Calculated properties

Within rev-vdW-DF2//r²SCAN+rVV10, the reaction [C6H6N]* + Ru(EtCp)2 → EtCp* + [C6H6N]Ru(EtCp) (Ru(EtCp)2 = bis(ethylcyclopentadienyl)ruthenium) at a full inhibitor layer of aniline (bound by aniline + OH* → C6H6N* + H2O; 4.6 per nm²), less one molecule per cell, on OH-terminated monoclinic HfO2(-111) (2.3 terminal and 2.3 bridging OH nm⁻²) (A = 1.31 nm² per cell) (remark: not checked against measurements; from a constrained structure, not a true saddle) is found to have a TS energy relative to separated reactants of 5.89 eV and an E_TS − E_IS, with the adsorbed state as initial state (IS) of 6.60 eV.